Calculated properties

When a Be_Si center in 4H-silicon carbide (4H polytype, charge 0, spin 1, on the hexagonal site of Si, about Cs symmetry, nucleus: Si with 4 C at 1.87 to 1.90 Å, 1.87 Å from the atom with the most spin, mean of 2 alike, the higher in isotropic coupling's size of 2 such) is calculated with DD-PBE0 on HSE06 geometries (remark: the isotropic part lacks core polarization), the isotropic hyperfine interaction with the ²⁹Si nucleus is 11.2 MHz and the ²⁹Si anisotropic hyperfine parameter b (with A∥ = a + 2b) is -0.95 MHz.

We ran PBEsol on HSE06 geometries on the complex formed by a vanadium interstitial defect and Au at a substitutional site in diamond cubic silicon in Fd-3m (charge -1, spin 3/2, about C3v symmetry, nucleus: Si with 3 Si at 2.34 to 2.35 Å, 1 Au at 2.46 Å and 1 V at 2.72 Å, 2.72 Å from the atom with the most spin, mean of 3 alike) (remark: sensitive to the k-mesh; the isotropic part lacks core polarization) and found that its isotropic hyperfine interaction with the ²⁹Si nucleus is 10.7 MHz and its ²⁹Si anisotropic hyperfine parameter b (with A∥ = a + 2b) is 1.60 MHz.